Formula & Symmetry & System & experimental value & Method & Remark & Result \\
\hline
monoclinic Hf3TiSn4O12 & Pm & - & - & derived from HSE06, and from the study of self-trapping (r²SCAN, with the carrier's self-interaction removed), with any spin-orbit correction & - & calculated band gap (including any spin-orbit correction) minus the self-trapped electron level depth 1.90 eV \\
trigonal Ca7ZnTa32O88 & P312 & NSP calculation & - & r2SCAN meta-GGA & - & V/N 12.8 Å^3/atom \\
HfTa2Te6 & C2/m & - & - & rev-vdW-DF2 & - & heat of formation -0.47 eV per atom \\
triclinic In7NbSe20 & P1 & - & - & HSE06 hybrid DFT & - & calculated bandgap energy 1.27 eV \\
cubic Pt7Ga & Fm-3m & - & - & r2SCAN meta-GGA & - & calculated density 19.65 g cm⁻³; energy above the convex hull of competing phases 13 meV per atom; cohesion energy 5.53 eV per atom; density of states at the Fermi level 1.25 per eV per atom \\
orthorhombic La3Bi2Te & Immm & - & - & r2SCAN meta-GGA & - & heat of formation -1.51 eV per atom \\
cubic zinc thioaluminate & Fd-3m & - & band gap 3.42 eV (spinel) & HSE06 hybrid DFT & - & calculated bandgap energy 3.44 eV \\
orthorhombic LuZr2N3 & Immm & neutral missing nitrogen atom & - & r2SCAN meta-GGA & - & total magnetic moment difference (cell with one vacancy minus perfect cell) 0.00 μ_B \\
AgCdGaTe3 & Cm & (010) surface & - & r²SCAN+rVV10 & - & surface energy σ 0.35 J/m^2 \\
tetragonal Sr8InAl11O24Se2 & P-4 & - & - & HSE06 hybrid DFT & - & V/N 17.9 Å^3/atom \\
cubic IrGe32Si31 & P-43m & - & - & r2SCAN meta-GGA & - & net spin moment 0.00 Bohr magnetons per atom \\
tetragonal Sc5SbTe4 & I4/m & - & - & r²SCAN+rVV10 & - & surface energy for the energetically favored orientation and termination 0.49 J/m^2 \\
monoclinic Zr4Ru2In5(100) surface & P2/m & - & - & r2SCAN meta-GGA & on (100), nearest to In and Zr & dissociative adsorption barrier of gas-phase H2 (r2SCAN) 0.06 eV \\
MnNbCl6 & P-31c & - & - & r²SCAN+U+rVV10 & - & calculated bandgap energy 0.27 eV \\
trigonal HfTa2C3 & P-3m1 & - & - & r2SCAN meta-GGA & - & calculated bandgap energy 0.00 eV \\
beta-BaZn2As2 & I4/mmm & - & - & r2SCAN meta-GGA & - & elongation of the equilibrium crystal shape 1; equilibrium morphology flatness 1.301; weighted surface energy γ̄ (Wulff shape) 0.48 J/m^2; E_f of a 5 nm nanoparticle -0.717 eV per atom; sphericity of the Wulff shape 0.87 \\